Formula & Space group & Case & Method & Remark & Result & experimental value \\
\hline
In2AlGaSb4 & Pm, monoclinic & - & PBE & - & calculated band gap 0.00 eV & - \\
InGa3As4 & Amm2, orthorhombic & - & PBE & - & energy of formation -0.30 eV per atom & - \\
Ga2AlPSb2(11-20) surface & P3m1, trigonal & 6.3 Å film & RPBE & - & ionization potential 4.88 eV & - \\
germanium selenide & - & 2D sheet & optB86b-vdW & - & ionization potential 4.36 eV & - \\
SnSiGe2O8 & Immm & - & PBE+D3(BJ) & doubtful: it includes the strain energy of another functional's geometry & energy of mixing from SnGeO4 and SiGeO4 in the Cmmm structure 33.59 meV/atom & - \\
ZrCuSiAs & P4/nmm, tetragonal & - & PBEsol & - & lattice constant a 3.639 Å; lattice constant c 9.516 Å & a = 3.674, c = 9.571 Å (ZrCuSiAs type) \\
MgSn3O4 & Amm2, orthorhombic & - & r2SCAN & - & mean electron mass 0.34 electron masses & - \\
Pt2Ga3 & P-3m1, trigonal & neutral gallium self-interstitial, 30-atom cell, Pt-rich & PBEsol & - & defect formation energy 2.42 eV & - \\
ZnHgSTe(11-20) surface & R3m, rhombohedral & 8.6 Å film & PBE & - & surface energy 0.17 J/m² & - \\
NaCoOTe(11-20) surface & R3m, rhombohedral & 4.9 Å film & PBEsol & doubtful: the cells may differ in a second way, such as a distortion that only some of them made, so their differences needn't come from the stated change & ionization potential 3.79 eV & - \\
SnSi7C8 & Cm, monoclinic & neutral missing silicon atom (site 5 of 7), 32-atom cell & r2SCAN & - & mean outward shift of the defect site's first shell of neighbours 0.273 Å; largest shift of a host atom 0.337 Å & - \\
Sc4InN5 & I4/mmm & (110) surface, 4.5 Å film & PET-OMat-S (machine-learned potential) & - & surface energy 0.99 J/m² & - \\
BaSrZr2O6(100) surface & I-42m, tetragonal & 11.8 Å film & PBE & - & electron affinity 2.22 eV & - \\
MnFeNi2 & I-4m2, tetragonal & - & PBE & - & volume 11.8 Å³ per atom & - \\
NiCuAl2 & P2/m, monoclinic & silicon substituting for aluminum (next to 6 Al, 2 Cu and 4 Ni), 1 in 16 & PBEsol & - & lattice constant a 4.267 Å; lattice constant b 2.710 Å; lattice constant c 4.672 Å; mean distance from the doped site to its 12 nearest neighbours 2.588 Å; change in volume per atom -0.694 % & - \\
TiCoSi & P-62m, hexagonal & - & r2SCAN & doubtful: it includes the strain energy of another functional's geometry & energy of formation -0.74 eV per atom & - \\
Pt4Tl2Bi3I3 & Cm & - & r2SCAN+D3(BJ) & - & volume 28.5 Å³ per atom & - \\
Bi4InGaSb2Te12 & Pm & - & PET-OMat-S (machine-learned potential) & doubtful: it includes the strain energy of another functional's geometry & energy of formation -0.17 eV per atom & - \\
wurtzite aluminum arsenide(10-10) surface & - & 13.8 Å film & PET-OMat-S (machine-learned potential) & - & surface energy 0.63 J/m² & - \\
WHfSe2Te2 & P-6m2, hexagonal & arsenic substituting for tellurium, 1 in 8 & r2SCAN+D3(BJ) & - & lattice constant a 3.494 Å; lattice constant c 13.81 Å; mean distance from the doped site to its 3 nearest neighbours 2.592 Å; change in volume per atom -1.865 % & - \\
BaSrF4 & R-3m, rhombohedral & - & LDA (VWN) & - & mean electron mass 0.49 electron masses & - \\
Cs6Y2ScAs3Se3 & P-62m & - & PW91 & doubtful: it includes the strain energy of another functional's geometry & energy of formation -0.82 eV per atom & - \\
Mg3Zn2O5(110) surface & I4/mmm, tetragonal & 6.4 Å film & PBE & doubtful: it includes the strain energy of another functional's geometry & surface energy 0.68 J/m² & - \\
CdZn2SSe2 & Cm & (010) surface, 6.1 Å film & PBE & - & calculated band gap 1.80 eV & - \\
zirconium disilicide(001) surface & Fddd, orthorhombic & 11.2 Å film & RPBE & - & work function 3.25 eV & ZrSi2 (Cmcm): work function 3.8 eV (298 K) \\
Fe4Co(001) surface & I4/mmm, tetragonal & 7.0 Å film & PBEsol & - & net moment 2.55 μB per atom & - \\
Hf2ZrTiS8 & P2/m, monoclinic & neutral missing hafnium atom (site 2 of 2), 24-atom cell, from the pure elements & vdW-DF2 & doubtful: it includes the strain energy of another functional's geometry & defect formation energy 7.71 eV & - \\
2H-aluminum nitride & - & gallium substituting for aluminum, 1 in 24 & PBE+D3(BJ) & doubtful: it includes the strain energy of another functional's geometry & substitution energy 1.96 eV & - \\
rock-salt sodium fluoride & Fm-3m, cubic & neutral lithium interstitial, 32-atom cell, F-rich & PW91 & - & defect formation energy 2.02 eV & - \\
ScAuSi(11-20) surface & P-6m2, hexagonal & 8.4 Å film & r2SCAN & - & density of states within about 0.2 eV of the Fermi level 0.476 states/eV per atom & - \\
Na3LiC2O6 & Cm, monoclinic & - & PBE & - & volume 12.1 Å³ per atom & - \\
HfTiSi4 & Amm2 & - & PBE & - & volume 15.5 Å³ per atom & - \\